DFT results

According to DFT (LDA), LiHfIrGe (F-43m) has an elastic constant C44 of 113.5 GPa, a Poisson's ratio (Hill average) of 0.307, a longitudinal speed of sound in a polycrystal of 4.684 km/s, a transverse speed of sound in a polycrystal of 2.470 km/s and an elastic Debye temperature of 337.2 K.